Computed values

Within r²SCAN+SOC, a substitutional I impurity at the Te site (I_Te) in Nb5Te4 in I4/m, #87 (1 out of 12) (remark: doubtful: it includes the strain energy of another functional's geometry) is found to have a substitution energy of 0.32 eV.

A substitutional Ga impurity at the Ge site (Ga_Ge) in Ba4GeP in Fddd, #70 (1 out of 4) was studied in PBEsol, where its average DOS within approximately ±0.4 eV of the Fermi level equals 0.725 states/eV per atom.